crystal & system & functional & remark & ΔE‡ relative to the separated reactants [eV] \\
\hline
amorphous SiO2 with 4.1 OH per nm² & reaction O-H* + Hf(NMe2)4 → O-Hf(NMe2)3* + HNMe2 (Hf(NMe2)4 = tetrakis(dimethylamido)hafnium) at a full inhibitor layer of (3-aminopropyl)triethoxysilane (bound by APTES + H* → SiC7H18NO2* + C2H6O; 1.4 per nm²), less one molecule per cell,, 1.45 nm² cell & rev-vdW-DF2//r2SCAN+rVV10 & not checked against measurements; from a constrained structure, not a true saddle; one patch of a glass that a learned potential made; the slab has a lower form & -0.97 \\